Calculated properties

At the MS1 level, a neutral F interstitial in NaCaYF6 (space group P3) (27-atom cell) shows a total spin moment per cell of 1 μB and a maximum local spin moment of 0.627 μB.
According to mBJ, Zn incorporated on the Al sublattice (site 2 of 4) in Al2TeSe (space group P3m1) (substitution level 1/16) (remark: doubtful: the moment doesn't fit the electron count, so bands are partly filled on this k-mesh) has a total spin moment per cell of 0.792 μB and a maximum local spin moment of 0.061 μB.
According to PBEsol, vanadium incorporated on the Zn sublattice (site 3 of 3) in α-Zn3P2 (space group P4_2/nmc) (substitution level 1/24) (remark: doubtful: the moment doesn't fit the electron count, so bands are partly filled on this k-mesh) has a total spin moment per cell of 2.667 μB and a maximum local spin moment of 1.837 μB.
At the r2SCAN level, Ni incorporated on the Al sublattice in RuAl2 (space group I4/mmm) (substitution level 1/18) (remark: doubtful) shows a total spin moment per cell of 0.111 μB and a maximum local spin moment of 0.103 μB.
According to optPBE-vdW, Al substituting for Zn in Cs2MnZnF6 (space group Fm-3m) (1 in 4) (remark: doubtful: the moment doesn't fit the electron count, so bands are partly filled on this k-mesh) has a total spin moment per cell of 19.54 μB and a maximum local spin moment of 4.500 μB.
At the WC level, W incorporated on the Ti sublattice in ramsdellite TiO2 (substitution level 1/8) (remark: doubtful: the moment doesn't fit the electron count, so bands are partly filled on this k-mesh) shows a total spin moment per cell of 1.823 μB and a maximum local spin moment of 0.726 μB.
At the r2SCAN level, a neutral vanadium monovacancy in Mg3VO4 (space group Pm-3m) (periodic cell with 32 atoms) (remark: doubtful: the moment doesn't fit the electron count, so bands are partly filled on this k-mesh) shows a total spin moment per cell of 1.418 μB and a maximum local spin moment of 2.427 μB.
According to r2SCAN+D3(BJ), N incorporated on the O sublattice (site 3 of 3) in BeV2O6 (space group C2) (N doping level: 4.17%) has a total spin moment per cell of 1 μB and a maximum local spin moment of 0.668 μB.
According to PBEsol, vanadium incorporated on the Zn sublattice in CdZnTe2 (space group P3m1) (substitution level 1/9) has a total spin moment per cell of 2.961 μB and a maximum local spin moment of 2.463 μB.
At the r2SCAN level, a neutral Sc vacancy in Ba2ScFeO6 (space group Fm-3m) (40-atom cell) (remark: not the ground state) shows a total spin moment per cell of 15 μB and a maximum local spin moment of 2.434 μB.
At the r2SCAN level, W substituting for Fe in MnFe2Si (space group Fm-3m) (1 in 16) (remark: doubtful) shows a total spin moment per cell of 22 μB and a maximum local spin moment of 2.916 μB.
At the r2SCAN level, a neutral La monovacancy in SrLaCoH6 (space group F-43m) (periodic cell with 36 atoms) (remark: doubtful) shows a total spin moment per cell of 5 μB.
According to PBEsol, Ag substituting for Ru (site 2 of 3) in Ru3Co6Cu5 (space group P3m1) (16.7% Ag) (remark: doubtful: the cells may be in different spin or electronic states, so their differences needn't come from the stated change) has a total spin moment per cell of 14.82 μB.
According to AM05, As incorporated on the Se sublattice (site 4 of 4) in Mg3Pb4S3Se4 (space group Cm) (substitution level 1/12) (remark: doubtful) has a total spin moment per cell of 0.002 μB and a maximum local spin moment of 0.000 μB.
According to r2SCAN, Mg incorporated on the Li sublattice in K5LiSb2 (space group R-3m) (substitution level 1/4) (remark: doubtful) has a total spin moment per cell of 0.250 μB and a maximum local spin moment of 0.025 μB.
According to EV93, a neutral Cl monovacancy (3-fold site) in RbCa2Cl5 (space group Immm) (periodic cell with 32 atoms) has a total spin moment per cell of 1.03 μB and a maximum local spin moment of 0.054 μB.
According to DD-r2SCANH, a neutral Al monovacancy (site 1 of 5) in Al5As2Sb3 (space group R3m) (periodic cell with 40 atoms) (remark: doubtful) has a total spin moment per cell of 0.250 μB and a maximum local spin moment of 0.061 μB.
At the Hartree-Fock level, Sn incorporated on the P sublattice in CsMg4PAs2 (space group P4/mmm) (substitution level 1/4) shows a total spin moment per cell of 1 μB and a maximum local spin moment of 0.403 μB.
At the TM level, a neutral As vacancy (site 2 of 2) in Sr8AuAs5 (space group I-4) (28-atom cell) shows a total spin moment per cell of 1 μB and a maximum local spin moment of 0.041 μB.
According to rVV10, Nb incorporated on the As sublattice (3-fold site) in monoclinic As2Te3 (substitution level 1/12) (remark: doubtful: the moment doesn't fit the electron count, so bands are partly filled on this k-mesh) has a total spin moment per cell of 0.962 μB and a maximum local spin moment of 0.526 μB.
According to PBEsol, Co substituting for W in wolframite-type MgWO4 (space group P2/c) (25% Co) has a total spin moment per cell of 3 μB and a maximum local spin moment of 1.379 μB.
At the r2SCAN+rVV10 level, Cd incorporated on the Sc sublattice (site 3 of 3) in Sc3In2GaN6 (space group Pm) (substitution level 1/12) (remark: doubtful: the moment doesn't fit the electron count, so bands are partly filled on this k-mesh) shows a total spin moment per cell of 0.796 μB and a maximum local spin moment of 0.130 μB.
At the r2SCAN level, a neutral Rb self-interstitial in Rb2PdH6 (space group Fm-3m) (periodic cell with 36 atoms) (remark: doubtful) shows a total spin moment per cell of 0.093 μB and a maximum local spin moment of 0.010 μB.
At the PBEsol+D3 level, N substituting for C (3-fold site) in ZnC4H4O4 (space group C2) (1 in 16) shows a total spin moment per cell of 1 μB and a maximum local spin moment of 0.229 μB.